According to r2SCAN meta-GGA, NaGe3P3 (No. 26) has a density of 3.48 g cm⁻³, a decomposition energy (negative if stable) of -20 meV atom⁻¹ and an energy of cohesion of 3.49 eV/atom.